When LaAgMg5 (P4/mmm) is calculated with HSE06, the density of states within about 0.4 eV of the Fermi level is 0.646 states/eV per atom and the highest zone-centre vibration of the computed cell is 221.8 cm⁻¹. We ran PET-OMat-S (machine-learned potential) on ZrTi2InB (P4/mmm) (remark: without LO-TO splitting) and found that its top optical phonon is 640 cm⁻¹.